Simulation summary

Na2FeSnO4 (P2/m) / r²SCAN+U shifted to the HSE06 gap / computed absorption onset relative to the band gap 0.43 eV / direct-transition absorption onset at α = 10 × 10⁴ cm⁻¹ 4.55 eV / coefficient of direct absorption for 589 nm light 0.92 per μm / ideal solar cell efficiency for a 0.5 μm thick absorber with direct absorption only 15.6 %
InSe$_{3}$ (P1, no. 1) / r²SCAN+rVV10 shifted to the HSE06 gap / computed absorption onset relative to the band gap 0.11 eV / direct-transition absorption onset at α = 10 × 10⁴ cm⁻¹ 2.38 eV / coefficient of direct absorption for 589 nm light 4.2 per μm / ideal solar cell efficiency for a 0.5 μm thick absorber with direct absorption only 24.0 %
C28H36O2S4Si2 (P-1) / r²SCAN+rVV10 shifted to the HSE06 gap / computed absorption onset relative to the band gap 0.00 eV / direct-transition absorption onset at α = 10 × 10⁴ cm⁻¹ 0.68 eV / coefficient of direct absorption for 589 nm light 2.5 per μm / ideal solar cell efficiency for a 0.5 μm thick absorber with direct absorption only 21.7 %
Bi4MnTe7 (C2/m) / r²SCAN+rVV10 shifted to the HSE06 gap / computed absorption onset relative to the band gap 0.15 eV / direct-transition absorption onset at α = 10 × 10⁴ cm⁻¹ 1.53 eV / coefficient of direct absorption for 589 nm light 62 per μm / ideal solar cell efficiency for a 0.5 μm thick absorber with direct absorption only 28.5 %